DFT results

HfSn2PtS8 (space group C2/m) by r2SCAN → average volume per atom 22.8 A^3/atom
Ag3ZnIn2 (space group P4/mmm) by rMS-RPBEl → average volume per atom 18.8 A^3/atom
IrAgSn4 (space group No. 123) by PET-OMat-S (machine-learned potential) → average volume per atom 24.1 A^3/atom
CdCu2Zn2Se5 (space group No. 160) by SevenNet-l3i5 (machine-learned potential) → average volume per atom 23.5 A^3/atom
InGaB2N4 (space group No. 38), +1.2% uniaxial strain along [010] by PET-OMat-S+D3(BJ) (machine-learned potential) → average volume per atom 9.3 A^3/atom
CaZnGe (space group P4/nmm) by PET-MAD-S 1.6 (machine-learned potential) → average volume per atom 20.9 A^3/atom
In3Ga2AlAs6 (space group No. 21) by PET-OMAD-S (machine-learned potential) → average volume per atom 25.4 A^3/atom
Sc2TiInO (space group No. 123) by PBEsol → average volume per atom 16.1 A^3/atom